Calculated properties

## double perovskite Sr2YSbO6
DFT (r2SCAN) results
average volume per atom: 14.1 Å3/atom

## As2 O6 Sr1 (P-31m)
r2SCAN+rVV10 results
E_f: -2.00 eV per atom